compound & symmetry & system & theory & remark & result & experiment \\
\hline
PtNa$_2$O$_2$ & Immm, no. 71 & (001)-plane biaxial strain: +2.4%, cell clamped out of plane & DFT (PBE) & - & minimum optical phonon frequency ω$_{min}$ at the Γ point (imaginary modes negative) 115.3 cm⁻¹ & - \\
TaPb$_2$ScO$_6$ & Amm2, no. 38 & - & PET-OMat-S (machine-learned potential) & - & minimum optical phonon frequency ω$_{min}$ at the Γ point (imaginary modes negative) 44.03 cm⁻¹ & - \\
BiSrO$_2$I & Cmcm, no. 63 & -0.5% strain applied along the [100] axis & DFT (PBEsol) & - & minimum optical phonon frequency ω$_{min}$ at the Γ point (imaginary modes negative) 56.16 cm⁻¹ & - \\
Al$_2$RhLi & Fm-3m, no. 225 & - & r2SCAN meta-GGA & - & minimum optical phonon frequency ω$_{min}$ at the Γ point (imaginary modes negative) 211.8 cm⁻¹ & - \\
wurtzite CuI & P63mc & - & DFT (PBE) & - & minimum optical phonon frequency ω$_{min}$ at the Γ point (imaginary modes negative) 29.62 cm⁻¹ & - \\
ZnCdBeS$_3$ & P3m1, no. 156 & - & DFT (PBE) & - & minimum optical phonon frequency ω$_{min}$ at the Γ point (imaginary modes negative) 48.55 cm⁻¹; relative permittivity ε$_r$ (electronic contribution, averaged over directions) 5.824; long-wavelength index of refraction (isotropic average) 2.413 & - \\
antiperovskite La3InN & Pm-3m & at 1 GPa & DFT-LDA & - & minimum optical phonon frequency ω$_{min}$ at the Γ point (imaginary modes negative) 82.30 cm⁻¹ & - \\
Al$_3$CuAg & P3m1, no. 156 & - & EAM (force field) & - & minimum optical phonon frequency ω$_{min}$ at the Γ point (imaginary modes negative) 83.93 cm⁻¹ & - \\
Ti$_2$ZrHfS$_8$ & C2/m, no. 12 & - & PET-OMAD-S (machine-learned potential) & - & minimum optical phonon frequency ω$_{min}$ at the Γ point (imaginary modes negative) 68.50 cm⁻¹ & - \\
yttrium niobate & P-4m2, no. 115 & - & DFT-LDA & - & minimum optical phonon frequency ω$_{min}$ at the Γ point (imaginary modes negative) -194.3 cm⁻¹ & - \\
cubic zirconium dioxide & - & at 4 GPa & DFT-LDA & - & minimum optical phonon frequency ω$_{min}$ at the Γ point (imaginary modes negative) 284.5 cm⁻¹ & - \\
NiClI & R3m & - & DFT-LDA & - & minimum optical phonon frequency ω$_{min}$ at the Γ point (imaginary modes negative) 115.6 cm⁻¹ & - \\
Al$_2$PAs & R3m, no. 160 & - & r2SCAN meta-GGA & - & minimum optical phonon frequency ω$_{min}$ at the Γ point (imaginary modes negative) 96.29 cm⁻¹ & - \\
BeZrSi & P6$_3$/mmc, no. 194 & - & PET-MAD-S 1.6 (machine-learned potential) & - & minimum optical phonon frequency ω$_{min}$ at the Γ point (imaginary modes negative) 181.7 cm⁻¹ & - \\
MgZnO2 & R-3m & -1.5% biaxial strain in the (0001) plane, other dimensions held & rigid-ion Morse (force field) & - & minimum optical phonon frequency ω$_{min}$ at the Γ point (imaginary modes negative) 214.0 cm⁻¹ & - \\
NbLaLi$_4$N$_4$ & P2/m, no. 10 & - & PET-OMat-S (machine-learned potential) & - & minimum optical phonon frequency ω$_{min}$ at the Γ point (imaginary modes negative) -241.9 cm⁻¹ & - \\
rhodium sesquisulfide & R-3c, no. 167 & at 1.5 GPa & DFT (PBE) & - & minimum optical phonon frequency ω$_{min}$ at the Γ point (imaginary modes negative) 159.3 cm⁻¹ & - \\
SiGe & P3m1 & +3.6% biaxial strain in the (0001) plane, other dimensions held & GFN1-xTB (tight binding) & - & minimum optical phonon frequency ω$_{min}$ at the Γ point (imaginary modes negative) 59.30 cm⁻¹ & - \\
Sn$_2$Hg$_3$MgSe$_8$ & C2, no. 5 & - & PET-OMAD-S+D3(BJ) (machine-learned potential) & - & minimum optical phonon frequency ω$_{min}$ at the Γ point (imaginary modes negative) 26.92 cm⁻¹ & - \\
AlBN$_2$ & Pmmn, no. 59 & at 2 GPa & rev-vdW-DF2 & - & minimum optical phonon frequency ω$_{min}$ at the Γ point (imaginary modes negative) -357.6 cm⁻¹ & - \\
In5P3Bi2 & I-4m2 & - & SevenNet-0 (machine-learned potential) & doubtful: it relaxed to a cell whose proportions differ from the given one's by over 8% & minimum optical phonon frequency ω$_{min}$ at the Γ point (imaginary modes negative) 23.30 cm⁻¹ & - \\
P & - & sheet, +0.8% biaxial strain in its plane & DFT (PBE) & - & minimum optical phonon frequency ω$_{min}$ at the Γ point (imaginary modes negative) 143.0 cm⁻¹ & - \\
BST50 & Cm, no. 8 & biaxially strained by +1.5% in the (001) plane & DFT (PBEsol) & - & minimum optical phonon frequency ω$_{min}$ at the Γ point (imaginary modes negative) 91.20 cm⁻¹; relative permittivity ε$_r$ (electronic contribution, averaged over directions) 5.939; long-wavelength index of refraction (isotropic average) 2.437 & Ba0.5Sr0.5TiO3 (alloy, Pm-3m): electronic permittivity = 5.43 (298 K, square of refractive index, film deposited at 25% OMR, refractive index squared); Ba0.5Sr0.5TiO3 (alloy, cubic perovskite, Pm-3m): refractive index = 2.19 (at 850 nm, 298 K, average over 800-900 nm, polycrystalline PLD film on quartz, transmittance) \\
SrMnNO2 & P4/mmm & - & PET-OMat-S (machine-learned potential) & - & minimum optical phonon frequency ω$_{min}$ at the Γ point (imaginary modes negative) 116.8 cm⁻¹ & - \\